Crystal & System & Method & Remark & Result \\
\hline
bare cobalt(0001) & reaction [C5H7O2]* + CoCp2 → C5H5* + [C5H7O2]Co(C5H5)* (CoCp2 = bis(cyclopentadienyl)cobalt) at a full inhibitor layer of acetylacetone (enol) (bound by Hacac → C5H7O2* + ½ H2; 2.7 per nm²), surface cell area 1.47 nm², p = 10 Pa & transition-state theory on r2SCAN+rVV10 & not checked against measurements; a structure isn't fully relaxed; from a constrained structure, not a true saddle; the final products' energy is unknown; with estimated vibrations & log10 of the net rate per site in s⁻¹, ignoring competing reactions (150 °C) -32.3; log10 of the net rate per site in s⁻¹, ignoring competing reactions (250 °C) -26.3; log10 of the net rate per site in s⁻¹, ignoring competing reactions (350 °C) -22.3 \\
gas-phase reaction SnH3Et → SnH4 + C2H4 & - & ωB97M-V//PBE0-D3(BJ) & not checked against measurements & activation enthalpy at 298 K (one step) 350.7 kJ/mol; Gibbs energy of activation at 298 K and 1 bar (one step) 352 kJ/mol; Gibbs energy of activation at 500 K and 1 bar (one step) 353 kJ/mol; Gibbs energy of activation at 700 K and 1 bar (one step) 354 kJ/mol \\
Al(C$_2$H$_5$)$_2$ on Al-terminated Al$_3$Ta(110) & - & optB88-vdW//rev-vdW-DF2 & the same calculation in rev-vdW-DF2 missed its lab check & formation energy (against Al(s), CH4(g) and H2(g)) 1.96 eV \\
amorphous In2O3 & O atom (bonded to 4 In; 3.13 Å from the defect) at an O vacancy holding two H (charge +2; as one H on metal and a hydroxyl; the missing O was bonded to 4 In; nearest metals In at 1.9 Å, In at 2.2 Å, In at 2.3 Å, In at 2.5 Å and In at 3.7 Å) & r2SCAN & not checked against measurements; a learned potential made the glass; without the cell's charged background, about 0.2 eV higher per unit of positive charge; with the core hole its sign may differ & initial-state O 1s binding-energy shift (relative to its element's mean in the defect-free film) 0.34 eV; initial-state O 1s binding-energy shift (relative to the same atom without the defect) 0.31 eV \\